formula; case; theory; remark; result
surface V_Si on LaSi2(112) (ThSi2 prototype, Si termination); ideal cut, lowest-energy termination; PBEsol + transition-state theory with r²SCAN vibrations; "the same calculation in r2SCAN missed its lab check on pure metals' adatoms; this ideal face wouldn't be stable in equilibrium"; "log10 of the defect diffusivity perpendicular to [-110] in cm²/s at 300 °C -10.7; log10 of the surface mass-transport diffusivity δD (cm³/s) at 100 °C across [-110], stoichiometric crystal -36.9; log10 of the surface mass-transport diffusivity δD (cm³/s) at 300 °C across [-110], stoichiometric crystal -27.1; log10 of the surface mass-transport diffusivity δD (cm³/s) at 400 °C across [-110], stoichiometric crystal -24.3"
Si adatom on Mo/Si-terminated A15 Mo3Si(211); ideal cut, lowest-energy termination; RPBE + transition-state theory with r²SCAN vibrations; "the same calculation in r2SCAN missed its lab check on pure metals' adatoms; this ideal face wouldn't be stable in equilibrium"; log10 of the defect diffusivity perpendicular to [01-1] in cm²/s at 300 °C -10.0
Al adatom on Al/Lu-terminated C15 Al2Lu(110); ideal cut, lowest-energy termination; PBEsol + transition-state theory with r²SCAN vibrations; "the same calculation in r2SCAN missed its lab check on pure metals' adatoms; this ideal face wouldn't be stable in equilibrium"; log10 of the [-110]-direction defect diffusion coefficient in cm²/s at 300 °C -15.7
single rhodium adatom on the rhodium/silicon-terminated (010) face of MnP-structured RhSi; ideal cut; r²SCAN + transition-state theory with r²SCAN vibrations; "this method missed its lab check on pure metals' adatoms; a lower path may exist"; "log10 of the defect diffusivity perpendicular to [100] in cm²/s at 300 °C -21.5; log10 of the surface mass-transport diffusivity δD (cm³/s) at 100 °C across [100], stoichiometric crystal -45.8; log10 of the surface mass-transport diffusivity δD (cm³/s) at 300 °C across [100], stoichiometric crystal -32.7; log10 of the surface mass-transport diffusivity δD (cm³/s) at 400 °C across [100], stoichiometric crystal -29.1"